Computed values

Calculations on the reaction HfCp(NMe2)3 → C11H22HfN3* + H* (by C-H scission; HfCp(NMe2)3 = (cyclopentadienyl)tris(dimethylamido)hafnium) at a full inhibitor layer of ethanol (bound by EtOH → C2H5O* + ½ H2; 6.7 per nm²), less one molecule per cell, on bare W(110) (1.48 nm² cell, gas at 10 Pa) with transition-state theory on rev-vdW-DF2//r²SCAN+rVV10 (remark: not checked against measurements; a product has no bond to the surface, and might desorb; the inhibitors move aside, over an unknown barrier; the reference layer relaxed to a lower form; with estimated vibrations) yield a log10 of the reverse rate constant in s⁻¹ (250 °C) of 1.7.

Calculations on the reaction Ru(EtCp)* + H2 → RuH(EtCp)* + H* (with that H on an atom that held the fragment) on β-Si3N4(0001) with 6.0 OH and 6.0 NH per nm², carrying the product of O-H* + Ru(EtCp)2 → O-Ru(EtCp)* + EtCpH (A = 1.50 nm², P = 10 Pa) with transition-state theory on ωB97M-V//r²SCAN+rVV10 (remark: not checked against measurements; the slab has a lower form) yield a log10 of the reverse rate constant in s⁻¹ (250 °C) of 7.8.

Calculations on the reaction [C4H10O3P]* + HfI4 → I* + [C4H10O3P]HfI3* at a full inhibitor layer of butylphosphonic acid (bound by BuPO3H2 → PC4H10O3* + ½ H2; 5.7 per nm²), less one molecule per cell, on bare Ru(0001) surface (A = 1.57 nm², P = 10 Pa) with transition-state theory on r²SCAN+rVV10 (remark: not checked against measurements; a chelated product may be lower; from a constrained structure, not a true saddle; includes a rearrangement of the surface; the reference layer relaxed to a lower form; the top may be a constrained point on the way into the layer; with estimated vibrations) yield a log10 of the reverse rate constant in s⁻¹ (250 °C) of -12.5.

With transition-state theory on r²SCAN+rVV10, we obtain for the reaction HfCl4 → HfCl3* + Cl* at a full inhibitor layer of acetylacetone (enol) (bound by Hacac → C5H7O2* + ½ H2; 3.4 per nm²), less one molecule per cell, on clean TiN(100) (A = 1.78 nm², P = 10 Pa) (remark: not checked against measurements; from a constrained structure, not a true saddle; the rate leaves out the wait in a deeper state, so may be far too fast; the top may be a constrained point on the way into the layer; with estimated vibrations) a log10 of the reverse rate constant in s⁻¹ (250 °C) of -5.6 and a log10 of the reaction probability per collision (250 °C) of 0.0.

With transition-state theory on HSE06-D3(BJ)//r²SCAN+rVV10, we obtain for the reaction O-H* + Si(NCO)4 → O-Si(NCO)3* + HNCO on amorphous SiO$_2$ surface with an OH density of 4.1 nm⁻² (A = 1.45 nm², P = 10 Pa) (remark: r2SCAN+rVV10 missed its lab check on sticking probabilities; one patch of a glass that a learned potential made; the slab has a lower form) a log10 of the reverse rate constant in s⁻¹ (250 °C) of 0.5 and a log10 of the reaction probability per collision (250 °C) of -9.6.

Calculations on the reaction O-H* + MoCl5 → O-MoCl4* + HCl at a full inhibitor layer of acetylacetone (enol) (bound by Hacac + OH* → C5H7O2* + H2O; 3.6 per nm²), less one molecule per cell, on amorphous Al2O3 with 7.2 OH per nm² (1.11 nm² cell, gas at 10 Pa) with transition-state theory on optB88-vdW//r²SCAN+rVV10 (remark: not checked against measurements; a product has no bond to the surface, and might desorb; a surface atom is drawn up, over an unknown barrier; from a constrained structure, not a true saddle; one patch of a glass that a learned potential made; the slab has a lower form; the top may be a constrained point on the way into the layer; with estimated vibrations) yield a log10 of the reverse rate constant in s⁻¹ (400 °C) of 0.4.

With transition-state theory on optB88-vdW//r²SCAN+rVV10, we obtain for the reaction Ru(EtCp)* + H2 → RuH(EtCp)* + H* (with that H on an atom that held the fragment) on amorphous Ta2O5 with 4.7 OH per nm², carrying the product of O-H* + Ru(EtCp)2 → O-Ru(EtCp)* + EtCpH (1.27 nm² cell, gas at 10 Pa) (remark: not checked against measurements; one patch of a glass that a learned potential made; the slab has a lower form) a log10 of the reverse rate constant in s⁻¹ (250 °C) of 8.9.

Calculations on the reaction O-H* + MoCl5 → O-MoCl4* + HCl on amorphous HfO$_2$ surface with an OH density of 6.7 nm⁻² (A = 1.19 nm², P = 10 Pa) with transition-state theory on rev-vdW-DF2//r²SCAN+rVV10 (remark: this method missed its lab check on sticking probabilities; one patch of a glass that a learned potential made; other bonds change too; the saddle may be that of another motion; with estimated vibrations) yield a log10 of the reverse rate constant in s⁻¹ (250 °C) of 10.5.